Calculated properties

[r²SCAN + T-matrix and Boltzmann transport] corundum (alumina), Zr-on-Al substitution (Zr_Al), charge +1, no free-carrier scattering, 1e20 defects/cm³, averaged over directions (remark: this method missed its lab check on dopants that give free carriers; the defect's scattering is probably a little low): decrease in the lattice contribution to the thermal conductivity at 300 K = 27 %, increase in inverse thermal conductivity at 300 K = 9.5 m K/kW